Formula & Space group & Functional & Remark & Mixing enthalpy with respect to P-3m1 GeTe2 and P-3m1 GeSe2 [meV/atom] \\
\hline
GeTeSe & P3m1 & RPA@r2SCAN & doubtful: it includes the strain energy of another functional's geometry & 93.56 \\